First-principles data

Compound	Symmetry	Case	Method	Remark	Result
Pt(CH$_2$CHCH$_2$)$_2$* + H* → Pt(CH$_2$CHCH$_2$)* + CH$_3$CHCH$_2$* on Pt(111)	-	-	RPBE//rev-vdW-DF2	this method puts whole depositions too far uphill	ΔE$_{rxn}$ (species adsorbed separately) -0.37 eV
HfO$_2$($\bar{1}$11) (monoclinic, hydroxylated, 2.3 terminal OH nm⁻² + 2.3 bridging OH nm⁻²)	-	surface Hf atom (bonded to 6 O, and to N of the adsorbate; 1.5 Å below the adsorbate-free surface's top heavy atom; one of 2 alike) beside the adsorbed product of the step O-H* + Ta(NtBu)(NEt2)3 → O-Ta(NtBu)(NEt2)2* + HNEt2, coverage 0.76 per nm²	r²SCAN on r²SCAN+rVV10 geometries	the product may have lower forms	ground-state partial charge on Hf from Bader analysis 2.64 e; Bader atomic charge q(Hf) in the core-hole final state, hole charge counted 2.75 e; range of initial-state Hf 4f7/2 core-level shifts among like atoms (max − min) 0.26 eV
V_S–2H complex near the a-Al$_2$O$_3$/monolayer MoS$_2$ interface	-	1.5 Å into the monolayer MoS2 from interface 1	HSE06+D3(BJ)	one site in one model; this method missed its lab check	one third of the trace of the 95Mo hyperfine tensor A, atom with the most spin, charge state +1 48.7 MHz
SiH2Cl2 adsorbed on bare amorphous Al2O3	-	coverage 0.90 per nm², reacted: split into SiH2Cl (on O) and Cl (on Al), 1 Si-Cl bond opened	RPBE-D3//r²SCAN+rVV10	not checked against measurements; one small patch, and a learned potential made the glass; other products may be lower	reaction energy for chemisorption from the gas, with reaction at the surface (negative = exothermic) -2.23 eV
Ti5Si3	P63/mcm	Br trapped at a vacancy of Si, Br next to 9 Ti and 2 Si	PBEsol on rescaled r²SCAN geometries	not checked against measurements	binding energy E$_b$ between the vacancy and the Br interstitial (zero-point vibrations omitted, positive if binding is favourable) 1.94 eV; E$_b$(Br–vacancy) for interstitial Br (positive = bound, incl. r²SCAN ZPE) 1.95 eV
bilayer of H-WSTe (S-W-Te from the bottom) on H-WSTe (Te-W-S from the bottom) in AbA AcA stacking	-	sites lettered from the bottom, anions in capitals	rev-vdW-DF2	not checked against measurements; sensitive to the choice of valence shells	relative energy with respect to AbA BaB stacking 73.23 meV per unit cell; distance from the top atomic plane of the lower layer to the bottom atomic plane of the upper layer 3.576 Å
Hf(NEtMe)4 adsorbed on fluorinated bixbyite Y2O3(111), with 3.1 bridging F per nm²	-	coverage 0.52 per nm², intact	r²SCAN+rVV10	not checked against measurements	E$_{ad}$ (negative values indicate attraction to the surface) -2.22 eV
wurtzite AlN	P63mc	Ca on Al's site next to interstitial H, net spin 0 μB at charge 0 and 1 μB at charge -1, in a metastable form at charge -1	HISS	one charge is never the lowest (negative U); one vibration describes it poorly; the carrier changes its orbital on the way; such barriers missed their lab check, and real ones can be far lower	classical barrier for hole capture at charge state -1 (configuration-coordinate diagram) 0.85 eV
Mo$_3$Si	Pm$\bar{3}$n, #223	substitutional germanium impurity at the silicon site, rich limits set by the pure elements or spontaneous vacancies, ignoring other compounds	r2SCAN meta-GGA	not checked against measurements	dissolution energy of Ge from bulk Ge (Mo-rich) -0.62 eV; dissolution energy of Ge from bulk Ge (Si-rich) 0.70 eV
Os	P6$_3$/mmc, #194	free-standing (0001) nanofilm (thickness 0.65 nm), 3 atomic layers, with 7.7 N atoms/nm² adsorbed in an ordered layer on the top face	RPBE on rescaled r²SCAN geometries	this method missed its lab check on elements' work functions	average work function of the top and bottom surfaces 5.50 eV
Si(111) with a full OH monolayer on the surface Si atoms, after 2.6 nm⁻² of the OH have been replaced by Cl	-	removal of one surface atom as SiCl2(g), 1.15 nm² cell	r²SCAN+rVV10	not checked against measurements; an upper bound	energy cost of removal at the easiest site found, with any ligands abstracted from the surface 5.58 eV
zinc blende SiC	-	substitutional magnesium impurity at the carbon site, neutral, Mg relaxed off the site, like an interstitial beside a vacancy, 1e20 defects/cm³	r²SCAN + T-matrix and Boltzmann transport	this method missed its lab check; may not be converged in the phonon mesh	κ$_{lat}$ at 300 K with the defects modeled as pure mass disorder 452 W/(m K); phonon thermal conductivity at 300 K with defect-induced force-constant changes but no mass difference 188 W/(m K)
wurtzite GaN	P6$_3$mc, #186	oxygen–lithium defect pair (O$_{N}$–Li$_{Ga}$), net spin 2 μB at charge +1 and 1 μB at charge 0	HISS	this method missed its lab check	(0/+1) defect level above the top of the valence band 0.56 eV; (0/+1) defect level below the bottom of the conduction band 3.50 eV
amorphous indium gallium oxide with an atomic In:Ga ratio of 2:1	-	O atom (bonded to 4 In at 2.15 to 2.34 Å), defect-free, quenched sample 7	r2SCAN meta-GGA	such values missed their lab check; a learned potential made the glass	NQCC C_Q for ¹⁷O 1.58 MHz; EFG asymmetry parameter η 0.16
elementary step CO$_2$* → CO* + O* on CO-precovered Mo(321) (9.0 CO/nm²)	-	1.11 nm² cell	optB88-vdW//rev-vdW-DF2	the same calculation in rev-vdW-DF2 missed its lab check on clean surfaces' barriers; the layer rearranges into a higher form than its reference, and a lower one may exist; the layer has a lower arrangement that the search missed; the barrier may be far too high, as the path may not begin at the reactant's lowest pose; the search may have missed a lower arrangement of the layer	activation barrier relative to the adsorbed reactant 0.61 eV
non-crystalline In–Ga–Zn oxide with [In]:[Ga]:[Zn] = 5:1:3	-	Ga atom (bonded to 4 O; 2.38 Å from the defect) at interstitial H (charge +1; as a hydroxyl; nearest metals Zn at 2.4 Å, Ga at 2.4 Å, In at 2.4 Å, In at 2.5 Å and Zn at 2.6 Å)	LAK on r²SCAN geometries	such values missed their lab check; a learned potential made the glass	C_Q(⁷¹Ga) -7.9 MHz
non-crystalline In–Ga–Zn oxide with [In]:[Ga]:[Zn] = 10:1:1	-	O atom (bonded to 4 In at 2.13 to 2.31 Å), defect-free, quenched sample 6	r2SCAN meta-GGA	such values missed their lab check; a learned potential made the glass	NQCC C_Q for ¹⁷O -1.75 MHz; EFG asymmetry parameter η 0.37
Ge self-diffusion along the Σ9 (221)[1-10] symmetric tilt grain boundary in diamond-cubic Ge	-	charge 0	DFT (PBEsol)	not checked against measurements	migration activation energy of Ge monovacancies along [1$\bar{1}$0] 0.24 eV; migration activation energy of Ge monovacancies along [11$\bar{4}$] 0.45 eV; Ge self-interstitial migration energy along [11$\bar{4}$] 0.90 eV
non-crystalline In–Ga–Zn oxide with [In]:[Ga]:[Zn] = 5:1:6	-	O atom (bonded to 1 In and 3 Zn; 3.33 Å from the defect) at interstitial H (charge -1; as a hydroxyl; nearest metals Zn at 2.5 Å, Zn at 2.6 Å, Ga at 2.6 Å, Zn at 2.7 Å and Zn at 3.0 Å)	LAK on r²SCAN geometries	such values missed their lab check; a learned potential made the glass; it may ionize in a larger cell; metals trap two of the electrons, and in HSE06 such forms are almost never as stable as charge +1; includes a lasting rearrangement of the glass	NQCC C_Q for ¹⁷O -1.55 MHz
an O vacancy in amorphous In-Zn oxide (In:Zn = 1:3)	-	mean over samples	HISS + transition-state theory with r²SCAN prefactors	a learned potential made the glass; not checked against measurements	log10 of the effective defect diffusivity in cm²/s at 200 °C, Fermi level at the conduction band minimum, including trapping at charge 0 -18.0; log10 of the effective defect diffusivity in cm²/s at 300 °C, Fermi level at the conduction band minimum, including trapping at charge 0 -15.0; log10 of the effective defect diffusivity in cm²/s at 400 °C, Fermi level at the conduction band minimum, including trapping at charge 0 -12.9
H2O adsorbed on Ru(0001) precovered with 1.3 dmpd per nm²	-	1.59 nm² cell, dmpd: 2,4-dimethylpentadienyl	r²SCAN+rVV10//rev-vdW-DF2	the same calculation in rev-vdW-DF2 missed its lab check on clean surfaces	adsorption energy, with more negative values meaning stronger binding -0.65 eV
unsupported 6-cation-layer (001) slab cleaved from ferroelectric o-ZrO$_2$ (Pca21)	-	polar axis c, 1×2 cell, with 2 × (OH⁻ added on the positive face and H⁺ added on the negative face), doped with 2 Nd for Zr and 1 O vacancy per 53 Å² cell, dopants in the outermost cation layer at the polarization's negative face	PBEsol on r²SCAN+rVV10 geometries	not checked against measurements; sensitive to the arrangement of H	dopant-induced shift in the vacuum-level step ΔE$_{vac}$ (P+ surface minus P− surface) -0.19 eV
defect complex V_O + 2 H near the heterointerface of an amorphous HfO$_2$ film on amorphous SiO$_2$	-	2.7 Å into the amorphous HfO2 from interface 1	HSE06 hybrid DFT	one site in one model; not checked against measurements	E$_{bind}$(2 H) referenced to free atoms, positive for binding, q = +1 for both initial and final states 4.19 eV; E$_{bind}$(2 H) referenced to free atoms, positive for binding, q = 0 for both initial and final states 5.85 eV; total energy gain from adding 2 free H atoms, with the Fermi level at the bottom of the conduction band of amorphous HfO$_2$ 7.25 eV
Tm:HfO$_2$ in the non-polar Pbcn phase, with Tm on 6.25% of cation sites and compensating V_O on 1.56% of O sites	-	stress-free, one quasi-random Hf30Tm2O63 cell	r2SCAN meta-GGA	not checked against measurements	shortest pseudocubic lattice parameter 4.936 Å; middle pseudocubic lattice parameter 5.234 Å; pseudocubic long-axis length 5.721 Å